Calculated properties

| compound | case | theory | remark | one third of the trace of the optical dielectric tensor |
|---|---|---|---|---|
| tetragonal (P42/nmc) HfO2 with Yb on 6.25% of the cation sites and compensating vacancies on 1.56% of the O sites | stress-free, one quasi-random Hf30Yb2O63 cell | HSE06 | not checked against measurements; the tetragonal cell is distorted, and is tetragonal only on average | 4.39 |
| tetragonal (P42/nmc) Hf0.5Zr0.5O2 with Ti on 12.5% of the cation sites | stress-free, one quasi-random Hf14Zr14Ti4O64 cell | r²SCAN+rVV10 | not checked against measurements; the tetragonal cell is distorted, and is tetragonal only on average | 5.06 |
| P21/c ZrO2 with 6.25% of the cations replaced by Ca and 6.25% by W | stress-free, Zr28Ca2W2O64 SQS supercell, one configuration | HSE06 | not checked against measurements | 4.54 |
| P21/c monoclinic phase of HfO2 with Zr dopants occupying 50% of cation sites | stress-free, Hf16Zr16O64 SQS supercell, one configuration | PBEsol | not checked against measurements | 5.13 |
| tetragonal polymorph of Hf0.5Zr0.5O2 (P42/nmc) with silicon replacing 6.25% of the host cations | polar-phase (001) in-plane lattice, ε∥ = +1%, this phase in its lowest-energy epitaxial orientation, single quasirandom Hf15Zr15Si2O64 supercell | r²SCAN+rVV10 | not checked against measurements; the tetragonal cell is distorted, and is tetragonal only on average | 4.74 |
| gadolinium-doped tetragonal HfO2 (space group P42/nmc) with Gd on 12.5% of its cation sites and compensating vacancies on 3.12% of its O sites | polar-phase (111) in-plane lattice, ε∥ = -2%, this phase in its lowest-energy epitaxial orientation, single quasirandom Hf28Gd4O62 supercell | LDA | not checked against measurements; the tetragonal cell is distorted, and is tetragonal only on average | 5.09 |
| strontium-doped tetragonal Hf0.75Zr0.25O2 (space group P42/nmc) with Sr on 6.25% of its cation sites and compensating vacancies on 3.12% of its O sites | stress-free, Hf23Zr7Sr2O62 SQS supercell, one configuration | HSE06 | not checked against measurements; the tetragonal cell is distorted, and is tetragonal only on average | 4.39 |
| tetragonal (P42/nmc) ZrO2 with Ce on 12.5% of the cation sites, with the dopants filling adjacent cation planes in turn, normal to the polar phase's c axis | stress-free, Zr28Ce4O64 cell | r2SCAN | not checked against measurements | 5.33 |